Computed values

We ran GLLB-SC on chalcopyrite AlAgS2 [I-42d] (+1.5% [110]/[001] shear strain) and found that its CBM effective mass is 0.25 m_0.
We ran HSE06+D3(BJ) on C6BrI2N3O6 [C2] and found that its CBM effective mass is 3.21 m_0.
We ran PBEsol on monoclinic Cu2MgSiSSe3 [Cm] (+1.6% (001) biaxial strain) and found that its CBM effective mass is 0.14 m_0.
When monoclinic C6H4N2O4 [P2_1/c] is calculated with rVV10, the CBM effective mass is 3.05 m_0.
When C2N2Se3 [Pnma] is calculated with MS-PBEl, the CBM effective mass is 0.74 m_0.
When rhombohedral Be2KBO3F2 [R32] is calculated with PBEsol, the CBM effective mass is 0.58 m_0.
We ran r2SCAN on rhombohedral BeCdSSe [R3m] and found that its CBM effective mass is 0.21 m_0.
When monoclinic ordered NaBa0.5Sr0.5BO3 [Cm] (-1% (100) biaxial strain) is calculated with r2SCAN, the CBM effective mass is 0.55 m_0.
We ran LDA on rhombohedral CsSbTe2 [R3m] (+2.4% [0001]/[11-20] shear strain) and found that its CBM effective mass is 0.14 m_0.
When orthorhombic CAuClSe [Cmcm] (-1.5% biaxial strain in (010), no Poisson relaxation) is calculated with r²SCAN+rVV10, the CBM effective mass is 0.82 m_0.
When trigonal PoBiBr [P3m1] (+3% uniaxial deformation along [11-20], cell otherwise fixed) is calculated with rev-vdW-DF2, the CBM effective mass is 0.12 m_0.
When tetragonal ordered BeS0.5Se0.5 [I-42d] (-1% (100) biaxial strain) is calculated with TASK (remark: doubtful), the CBM effective mass is 0.34 m_0.
We ran HSE06 on trigonal PtCdF6 [P-31c] and found that its CBM effective mass is 1.41 m_0.
We ran mBJ on SiN2 [Pa-3] (-1.2% biaxial strain in the (001) plane) and found that its CBM effective mass is 0.64 m_0.
When C8H5ClAs4 [P-1] is calculated with r²SCAN+D3(BJ) (remark: doubtful), the CBM effective mass is 1.98 m_0.
When Ga2F3 [C2/m] (at 8 GPa) is calculated with GLLB-SC, the CBM effective mass is 0.59 m_0.
We ran rVV10 on monoclinic GeH2F2 [C2/m] and found that its CBM effective mass is 0.91 m_0.
When monoclinic C6H6BrN [P2_1/m] is calculated with LDA (remark: doubtful), the CBM effective mass is 4.14 m_0.
When triclinic C10H8Cl2CuI2N2 [P-1] (+1.5% strain applied along the [100] axis) is calculated with r²SCAN+D3(BJ) (remark: doubtful), the CBM effective mass is 3.38 m_0.
We ran r2SCAN on trigonal ZrCaSeO6 [P312] (+0.8% (11-20) biaxial strain) and found that its CBM effective mass is 0.58 m_0.
When monoclinic BiLaRb2S4 [P2/m] (pressure: 1 GPa) is calculated with HSE06, the CBM effective mass is 0.39 m_0.
When orthorhombic S8O [Pca2_1] (pressure: 4 GPa) is calculated with rev-vdW-DF2, the CBM effective mass is 1.27 m_0.
We ran PBEsol on tetragonal SnNa2BrI3 [I4mm] (pressure: 1.5 GPa) and found that its CBM effective mass is 0.10 m_0.
We ran r2SCAN on tetragonal SnPb4S3Se2 [I4/mmm] and found that its CBM effective mass is 0.15 m_0.